{"formula": "the gas-phase ion-pair formation e⁻ + ZnCl(OCH2CF3) → Zn(OCH2CF3)⁺ (rearranged) + Cl⁻ + e⁻", "xc": "PBE0-D3(BJ)//ωB97X-D3(BJ)", "remark": "not checked against measurements", "thermochemical threshold Eth(0 K) [eV]": 9.24}
{"formula": "polar dissociation of an isolated ScF2 molecule to ScF⁺ and F⁻ by electron impact", "xc": "ωB97M-V//ωB97X-D3(BJ)", "remark": "not checked against measurements; unsure, as CCSD(T) disagrees", "thermochemical threshold Eth(0 K) [eV]": 9.49}
{"formula": "gas-phase ion-pair formation e⁻ + GeH2(iBu) → GeH2⁻ + iBu⁺ (rearranged) + e⁻", "xc": "PBE0-D3(BJ)//ωB97X-D3(BJ)", "remark": "not checked against measurements", "thermochemical threshold Eth(0 K) [eV]": 7.39}
{"formula": "NH2⁻ + SnH fragmentation channel in DEA to gaseous SnH(NH2)", "xc": "PBE0-D3(BJ)//ωB97X-D3(BJ)", "remark": "not checked against measurements", "thermochemical threshold Eth(0 K) [eV]": 2.57}
{"formula": "the gas-phase dissociative ionization e⁻ + SnCl3(SMe) → SnCl3⁺ + SMe + 2 e⁻", "xc": "PBE0-D3(BJ)//ωB97X-D3(BJ)", "remark": "not checked against measurements", "thermochemical threshold Eth(0 K) [eV]": 11.36}
{"formula": "gas-phase dissociative ionization e⁻ + GeMe(NH2) → Ge(NH2) + CH3⁺ + 2 e⁻", "xc": "B2GP-PLYP-D3(BJ)//ωB97X-D3(BJ)", "remark": "not checked against measurements", "thermochemical threshold Eth(0 K) [eV]": 12.47}
{"formula": "the gas-phase ion-pair formation e⁻ + HNEtMe → CH2NHMe⁺ + CH3⁻ + e⁻", "case": "parent molecule: ethylmethylamine", "xc": "B2GP-PLYP-D3(BJ)//ωB97X-D3(BJ)", "remark": "not checked against measurements", "thermochemical threshold Eth(0 K) [eV]": 9.18}
{"formula": "the gas-phase dissociative ionization e⁻ + MnO2Cl → MnO2 + Cl⁺ + 2 e⁻", "xc": "B2GP-PLYP-D3(BJ)//ωB97X-D3(BJ)", "remark": "not checked against measurements; a ground state's spin is unsure; spin-contaminated", "thermochemical threshold Eth(0 K) [eV]": 16.53}
{"formula": "the gas-phase ion-pair formation e⁻ + SeOBr2 → SeBr2⁺ + O⁻ + e⁻", "xc": "r2SCAN-D4//ωB97X-D3(BJ)", "remark": "not checked against measurements", "thermochemical threshold Eth(0 K) [eV]": 11.10}
{"formula": "W(NH2) + Cl⁺ + 2e⁻ channel in the electron ionization of gas-phase WCl(NH2)", "xc": "B2GP-PLYP-D3(BJ)//ωB97X-D3(BJ)", "remark": "not checked against measurements; a ground state's spin is unsure", "thermochemical threshold Eth(0 K) [eV]": 17.51}
{"formula": "gas-phase dissociative electron attachment e⁻ + ZnH(SiMe3) → Zn(SiMe3) + H⁻", "xc": "PBE0-D3(BJ)//ωB97X-D3(BJ)", "remark": "not checked against measurements", "thermochemical threshold Eth(0 K) [eV]": 2.44}
{"formula": "the gas-phase dissociative ionization e⁻ + SiH2(nPr) → SiH2 + nPr⁺ (rearranged) + 2 e⁻", "xc": "CCSD(T)//ωB97X-D3(BJ)", "remark": "not checked against measurements", "thermochemical threshold Eth(0 K) [eV]": 9.88}
{"formula": "capture of a free electron by vapor-phase TiCl3(OH) with dissociation to TiCl3⁻ + OH", "xc": "ωB97M-V//ωB97X-D3(BJ)", "remark": "not checked against measurements; unsure, as CCSD(T) disagrees", "thermochemical threshold Eth(0 K) [eV]": 2.01}
{"formula": "dissociative ionization of gas-phase PO2Cl by electron impact to give PO2⁺ + Cl + 2e⁻", "xc": "PBE0-D3(BJ)//ωB97X-D3(BJ)", "remark": "not checked against measurements", "thermochemical threshold Eth(0 K) [eV]": 14.40}
{"formula": "gas-phase dissociative electron attachment e⁻ + InMe2(CH2SiMe3) → InMe2 + CH2SiMe3⁻", "xc": "PBE0-D3(BJ)//ωB97X-D3(BJ)", "remark": "not checked against measurements", "thermochemical threshold Eth(0 K) [eV]": 1.94}
{"formula": "SiH2(NH2) + H⁺ + 2e⁻ channel in the electron ionization of gas-phase SiH3(NH2)", "xc": "r2SCAN-D4//ωB97X-D3(BJ)", "remark": "not checked against measurements", "thermochemical threshold Eth(0 K) [eV]": 17.24}